Simulation summary

WC run on BaCaBiBr in R3̄m finished: calculated maximum bandgap in the neighbourhood of the Fermi energy = 1.921 eV, calculated HOMO-LUMO energy gap ΔEHL = 1.921 eV
DFT (PBEsol) run on TaMo₂ in P3̄m1, Re_Mo center (next to 2 Mo and 6 Ta), 1/24 substitution finished: substitution energy E_sub = -0.36 eV
HISS run on AuIn8 in I4/mmm, (101) surface, 8.2 Å film (remark: doubtful) finished: average DOS within approximately ±0.2 eV of the Fermi level = 0.284 states/eV per atom
rVV10 run on ZrTa₂Pt₂Se₁₀ in P3̄m1, neutral V_Se center (site 5 of 5), 45-atom host supercell finished: average DOS within approximately ±0.4 eV of the Fermi level = 0.385 states/eV per atom
hybrid DFT (HSE06) run on CsRbAgSb in P2₁/m finished: calculated maximum bandgap in the neighbourhood of the Fermi energy = 1.716 eV, calculated HOMO-LUMO energy gap ΔEHL = 1.716 eV
DFT (r2SCAN) run on Na₂AuCoO₄ in Amm2 (remark: not the ground state) finished: max. atomic spin moment ms = 1.623 Bohr magnetons
WC run on LaPtAuGa₂ in P4/nmm, (110) surface plane, 8.7 Å thin film finished: vacuum work function = 3.70 eV
HSEsol run on Li2TlMnBr6 in P-1, (100) surface, 10.4 Å film (remark: doubtful: the cells may differ in a second way, such as a distortion that only some of them made, so their differences needn't come from the stated change) finished: VBM depth below vacuum = 7.40 eV
DFT (PBEsol) run on BaNiRuGe₂ in I4̄m2, neutral Ge_Ni center, 25-atom host supercell finished: average DOS within approximately ±0.4 eV of the Fermi level = 0.571 states/eV per atom
DFT (r2SCAN) run on W₃Si₅Ge in C2 finished: arithmetic mean of the Voigt and Reuss shear moduli = 154.8 GPa, polycrystalline Young's modulus (Hill) = 378.8 GPa, ΔE_mix vs. P6222 WSi₂ and P6222 WGe₂ = 17.34 meV atom⁻¹, Poisson's ratio (Hill) = 0.224, isotropic aggregate VP = 6.484 km/s, transverse elastic wave velocity in the polycrystal = 3.867 km/s
hybrid DFT (HSE06) run on Cd6SeTe5 in P1, Br substituting for Se, 1 in 4 (remark: doubtful: it includes the strain energy of another functional's geometry) finished: substitution energy E_sub = 0.99 eV
PBEsol+D3 run on ordered In₀.₇₅Ga₀.₂₅Se in R3m finished: calculated maximum bandgap in the neighbourhood of the Fermi energy = 0.329 eV, calculated HOMO-LUMO energy gap ΔEHL = 0.329 eV
DFT (r2SCAN) run on inverse Heusler Mn₂CoSb, (110) surface plane, 6.3 Å thin film (remark: doubtful) finished: vacuum work function = 4.41 eV
DFT (r2SCAN) run on PdZrAs₂ in P4/nmm, (100) surface plane, 13.5 Å thin film finished: average nearest-neighbour interatomic distance = 2.615 Å, geometric slab thickness excluding atomic radii = 12.00 Å, separation of the closest pair of atoms = 2.454 Å
DFT (r2SCAN) run on ZrCu3 in P63/mmc, (0001) surface, 10.4 Å film finished: specific surface energy = 1.85 J m⁻²
DFT (r2SCAN) run on Cs₂PdS₂ in Immm (remark: doubtful) finished: electron effective mass = 1.45 m_0